rev-vdW-DF2 gives the band of the O-H stretch of OH bonded to Hf (the 3rd highest in wavenumber of 3 such; one mode per cell) at the reacting site after the step O-Hf(C5H5)(OH)2* + H2O → O-Hf(OH)3* + CpH (earlier: HfCp(NMe2)3 binds at O-H and loses NMe2 as HNMe2, then H2O replaces the grafted group's NMe2 with OH, releasing HNMe2 (twice)) on α-cristobalite SiO2(101) with a single-silanol density of 4.9 nm⁻² (slab model with a cell area of 1.6 nm²) (remark: not checked against measurements; the product may have lower forms) a surface-normal component of the infrared intensity per cell of 14 km/mol.